Simulation summary

Q: What does r²SCAN+rVV10 give for Pca2₁ HfO2 with Gd on 6.25% and Ta on 6.25% of the cation sites (stress-free, one quasi-random Hf28Gd2Ta2O64 cell, uniform polarization reversal through the tetragonal structure) (remark: this method missed its lab check; real films switch at far lower fields)?
A: The intrinsic E_c from the steepest slope of the path (forward) is 15.6 MV/cm and the intrinsic coercive field from the maximum slope of the switching path, backward is 16.3 MV/cm.

Task: estimate the PBEsol result for a cluster of 6 molybdenum atoms on the (0001) face of α-Al2O3 fluorinated with 15.3 bridging fluorine atoms per square nanometer (lowest form found, unreacted with the surface) (remark: the same calculation in r2SCAN+rVV10 missed its lab check).
Answer: E_b/n relative to isolated adatoms (positive = attractive) 3.83 eV, per-atom energy with the bulk metal as zero 3.28 eV, binding energy per atom relative to free atoms (positive = bound) 3.84 eV, binding energy relative to separate adsorbed clusters of 4 and 2 atoms (positive if bound) 5.97 eV and binding energy relative to separate adsorbed clusters of 3 and 3 atoms (positive if bound) 7.80 eV

Task: estimate the optB88-vdW//rev-vdW-DF2 result for the reaction RuO3(OH)* + H* → RuO3* + H2O* on the Ru(10-11) surface (remark: the same calculation in rev-vdW-DF2 missed its lab check; a bond is so stretched that an adsorbate may be little more than its pieces; the saddle is only one stage's, and another may be higher; the barrier may be far too high, as the path may not begin at the reactant's lowest pose; the path may not begin at the reactant's pose; DFT didn't follow the whole path).
Answer: transition-state energy relative to the separately adsorbed reactants 1.14 eV

Q: What does scalar-relativistic LDA give for the N–Ta pair (neutral atoms, isolated) (lowest electronic state found, head-on collision, by centre-of-mass energy) (remark: not checked against measurements)?
A: The distance of closest approach r_0 at E = 300 eV is 0.655 angstrom, the distance of closest approach r_0 at E = 1000 eV is 0.4564 angstrom and the distance of closest approach r_0 at E = 3000 eV is 0.3077 angstrom.

Q: What does r²SCAN-D4//ωB97X-D3(BJ) give for the gas-phase dissociative ionization e⁻ + Mo(iPrCp)2H2 → Mo(iPrCp)2H + H⁺ + 2 e⁻ (remark: not checked against measurements)?
A: The thermodynamic threshold energy at 0 K is 16.39 eV.

Q: What does r²SCAN+rVV10 give for a free-standing (110) slab of cubic (Fm-3m) ZrO2 with 12 cation layers (bare, held to its symmetry) (remark: not checked against measurements; keeps its phase only while its symmetry is held)?
A: The diagonal component of the surface stress tensor along the 5.08 Å cell edge (tension positive) is -2.49 N/m, the surface stress perpendicular to the 5.08 Å cell edge (tensile positive) is 5.78 N/m and the absolute in-plane shear surface stress parallel to the 5.08 Å cell edge is 0.03 N/m.

Task: estimate the ωB97M-V/SMD//B3LYP-D4 with no outer waters result for NbO(C2H3O2)(OH)3(H2O)⁻ (aq) (distorted octahedral, singlet, ligand bound by 1 carboxyl O; ligand, in any protonation state: acetate).
Answer: ε_HOMO -10.284 eV, LUMO energy level (E_LUMO, potentially a diffuse state) 0.809 eV, implicit solvation energy -312.9 kJ mol⁻¹ and total dipole moment (COM origin) 9.89 D

Q: What does ωB97M-V//ωB97X-D3(BJ) give for the gas-phase dissociative ionization e⁻ + SeMe(SMe) → SeMe + SMe⁺ + 2 e⁻ (remark: not checked against measurements)?
A: The thermodynamic threshold energy at 0 K is 11.53 eV.

Q: What does rev-vdW-DF2 give for the reaction CHCHCHCHCHCHCHC* → CHCHCHCH* + CHCHCHC* on Al-terminated θ-CuAl2(001)?
A: The d(C–C) at the saddle point for the bond being cleaved is 2.27 angstrom, the magnitude of the imaginary frequency at the transition state in the rigid-slab approximation is 366 cm⁻¹, the net charge on the adsorbate at the saddle point (Bader partitioning) is -4.93 e and the ZPE correction to E_a,fwd is -0.10 eV.

Task: estimate the PBEsol ΔSCF on r²SCAN+rVV10 geometries result for a C atom (bonded to 3 H and N; one of 8 alike) of intact adsorbed Zr(NMe2)4 on bare, unpassivated (110) RuAl (coverage 1.00 per nm²) (remark: not checked against measurements).
Answer: shift in carbon 1s binding energy from that of carbon bonded to 3 H and N in gaseous tetrakis(dimethylamino)zirconium, after addition of the adsorbate-free surface's work function -0.57 eV

Q: What does PBEsol + Boltzmann transport give for P21/m AuAl(010) with one adsorbed C atom per cell (160 Å² surface cell, cell with β = 92°) (remark: the same calculation in r2SCAN missed its lab check on pure metals; includes a change of the whole surface's reconstruction; a wider cell would probably scatter more)?
A: The 1 − p, with p the Fuchs specularity parameter (0 for specular reflection) is 0.483, the Δρ·d per surface, thick-film limit, averaged over current directions is 9.68 μΩ cm nm, the one surface's contribution to (ρ − ρ_0)d in a thick film with current along [100] is 11.82 μΩ cm nm, the added resistivity times thickness per surface of a thick film (current perpendicular to [100]) is 7.53 μΩ cm nm, the diffuse electron scattering cross section per defect is 41.6 Å² and the Δ(ρt) relative to the clean surface, per defect per nm² is 8.34 μΩ cm nm.

Q: What does HSE06 give for O-site Se in α-quartz SiO2 (net spin 1 μB at charge -1 and 0 μB at charge -2, in a metastable form at charge -1) (remark: one charge is never the lowest (negative U); such values missed their lab check)?
A: The 0 K emission peak width (FWHM) for capture of a CBM electron by the -1 charge state is 0.56 eV and the luminescence band width at 0 K for capture of a hole by the defect with charge -2 is 0.54 eV.

Q: What does CCSD(T)//ωB97X-D3(BJ) give for the reaction GaF3(CO)(g) → GaF2(CO)(g) + F(g) (remark: not checked against measurements)?
A: The bond dissociation energy (BDE) at 0 K is 5.56 eV.

Task: estimate the r²SCAN+rVV10 result for the reaction Si-O + NH3 → Si-NH2 + H-O of one molecule with one Si-O bond in Si36O75H6 model of amorphous SiO2 with a 1:6 OH-to-Si ratio (at one 1.64 Å bond picked for a low transition state, with the attacked Si bonded to 4 O, and the leaving O to 2 Si at an angle of 120° to the bond, at the transition state) (remark: the glass is a bond-switching model).
Answer: imaginary frequency (rest of the glass fixed) 97 cm⁻¹, Si···O separation of the attacked centre and the leaving atom 2.53 angstrom, distance of the molecule's nitrogen atom from the attacked silicon atom 1.79 angstrom, internuclear distance r from the transferred H to the N of the attacking molecule 1.10 angstrom and distance between the leaving O and the transferred H 1.47 angstrom

Task: estimate the harmonic transition-state theory on optB88-vdW//rev-vdW-DF2 result for the surface reaction SiFI2* → SiI2* + F* on the Si-terminated MnP-type RhSi(011) surface (axes b < a < c) (remark: the same calculation in rev-vdW-DF2 missed its lab check on barriers; a lower path, on which other bonds change too, may exist).
Answer: log10(k_f/s⁻¹) at 200 °C 6.7, log10(k_f/s⁻¹) at 300 °C 7.7, log10(k_f/s⁻¹) at 400 °C 8.4 and log10 k_b (s⁻¹ per site, unit coverages) at 300 °C 3.6

Q: What does PBE0-D3(BJ) give for the gas-phase reaction WCl6 + H2O → WCl5(OH) + HCl?
A: The transition-state imaginary wavenumber (magnitude) is 697 cm⁻¹, the O-H distance of the breaking bond at the TS is 1.207 angstrom, the W-Cl distance of the breaking bond at the TS is 3.169 angstrom, the d_TS(Cl-H), forming bond is 1.508 angstrom and the d_TS(W-O), forming bond is 2.056 angstrom.

Q: What does PBE0-D3(BJ) on r²SCAN+rVV10 geometries give for the reaction Al-O + NH3 → Al-NH2 + H-O of one molecule with one Al-O bond in a-Zr2Al2O7 (at one 1.96 Å bond picked as typical, with the attacked Al bonded to 5 O, and the leaving O to 1 Al and 2 Zr at angles of 102° and 139° to the bond) (remark: not checked against measurements; a learned potential made the glass; other bonds change too; the search is unsure in glasses with a metal)?
A: The reactant complex energy with respect to the isolated molecule and the empty glass is 0.97 eV.

Task: estimate the HSE06 ΔSCF on r²SCAN geometries result for an O atom (neighbours In at 2.08 Å (which has 5 O), In at 2.11 Å (5 O), In at 2.14 Å (6 O)) in amorphous InGaZnO4 (defect-free, quenched sample 4) (remark: not checked against measurements; a learned potential made the glass).
Answer: XPS chemical shift ΔE_b of the O 1s level relative to its mean in the defect-free film -0.61 eV

Task: estimate the r²SCAN+rVV10 result for the reaction HF(g) → HF(surface, split or whole) on AlN(0001) after 4.0 HF per nm² adsorb on a surface having three Al–NH2 and one Al–NH3 per four top-layer Al atoms (1.00 nm² cell) (remark: not checked against measurements; the polar slab has an unscreened field).
Answer: average reaction energy from zero to this coverage -1.79 eV and avg. reaction energy, initial coverage 2.0 nm⁻², final coverage as stated -1.93 eV

Q: What does r²SCAN-D4/SMD//B3LYP-D4 give for Si–H bond cleavage in SiF3-H by HF in aqueous solution (3 further explicit waters, etchant at 1 mol/L, associative path) (remark: this method missed its lab check)?
A: The G_rel of the reactant complex (RC) at 25 °C, with the infinitely separated reactants set to zero is 29.5 kJ mol⁻¹, the free energy of intermediate 1 (adduct) at 25 °C with respect to the separated reactants is -4.8 kJ mol⁻¹, the relative free energy of TS2 at 25 °C (Si-O bond formation, separated reactants taken as zero) is 22.9 kJ mol⁻¹, the Gibbs free energy of the second intermediate (adduct) relative to the separated reactants at 25 °C is 15.8 kJ mol⁻¹, the Gibbs energy of the third transition state relative to the separated reactants (Si-H breaks and H transfer, 25 °C) is 29.4 kJ/mol and the ΔG of the product complex vs. separated reactants (25 °C) is -92.2 kJ mol⁻¹.

Q: What does scalar-relativistic r²SCAN give for the Si–Ga pair (neutral atoms, isolated) (lowest electronic state found, relative to the separate atoms) (remark: not checked against measurements)?
A: The interaction energy ΔE_int at 1.1 Å is 42.15 eV, the interaction energy ΔE_int at 1.2 Å is 27.88 eV, the interaction energy ΔE_int at 1.3 Å is 18.28 eV, the interaction energy ΔE_int at 1.4 Å is 11.64 eV, the interaction energy ΔE_int at 1.5 Å is 7.009 eV and the interaction energy ΔE_int at 1.6 Å is 3.805 eV.

Q: What does r²SCAN+rVV10 give for a short-circuited IrO2(101)/AlN(0001)/IrO2(101) capacitor with a wurtzite film and O-terminated electrodes (8 cation planes thick, rutile IrO2 strained to fit the film, single domain, polarized from bottom to top, with one N moved from the film's outermost layer into the electrode at the bottom interface, one per 50 Å², neutral cell, planes counted from the interface that the polarization points away from) (remark: not checked against measurements; an electrode reconstructed; the vacancy moved or changed its form; the defect is spread over several sites)?
A: The local density of states at the Fermi energy in cation plane 1 is 0.0059 per eV per cation, the local density of states at the Fermi energy in cation plane 2 is 0.00039 per eV per cation, the local density of states at the Fermi energy in cation plane 3 is 4.7e-05 per eV per cation, the local density of states at the Fermi energy in cation plane 4 is 9e-06 per eV per cation, the local density of states at the Fermi energy in cation plane 5 is 2.6e-05 per eV per cation and the local density of states at the Fermi energy in cation plane 6 is 0.00023 per eV per cation.

Q: What does r²SCAN on HSE06 geometries give for Si-site Fe in 4H-SiC [P63mc] (4H polytype, charge 0, spin 2, on the hexagonal site of Si, about Cs symmetry, nucleus: Si with 4 C at 1.86 to 1.89 Å, 3.09 Å from the atom with the most spin, the lower in isotropic coupling's size of 2 such) (remark: the isotropic part lacks core polarization)?
A: The isotropic hyperfine constant a(²⁹Si) is -4.12 MHz and the axial spin-dipolar term b of the ²⁹Si A-tensor (A∥ = a_iso + 2b) is -0.93 MHz.

Task: estimate the HSE06+D3(BJ)//r²SCAN+rVV10 result for Cu_6 on ML 1T-PtSe2 (lowest form found, unreacted with the surface) (remark: the same calculation in r2SCAN+rVV10 missed its lab check).
Answer: E_b/n relative to isolated adatoms (positive = attractive) 0.62 eV, binding energy per atom relative to free atoms (positive = bound) 2.38 eV and binding energy relative to separate adsorbed clusters of 4 and 2 atoms (positive if bound) 1.73 eV